Calculated properties

crystal, space group, system, theory, peak of the defect's emission [eV], defect's classical barrier to capture [eV]
ScAl3N4, Cm, Ge atom occupying a N lattice site (Ge_N), "r2SCAN, against HSE06's band edges", 2.16, 1.89
monoclinic Ca2Nb2O7, -, P atom occupying an O lattice site (P_O), "r2SCAN, against HSE06's band edges", 2.37, 1.54
HgCd3S4, P-43m, Sn atom occupying a S lattice site (Sn_S), "r2SCAN+rVV10, against HSE06's band edges", 0.00, 0.00
Te7O6F30, R-3, Sn atom occupying a Te lattice site (Sn_Te), "r2SCAN+rVV10, against HSE06's band edges", 0.00, 0.02
Sc2O3, R-3c, P atom occupying an O lattice site (P_O), "r2SCAN, against HSE06's band edges", 2.54, 2.08
N3S3F3, R-3, O on F's site, "r2SCAN+rVV10, against HSE06's band edges", 1.23, 0.40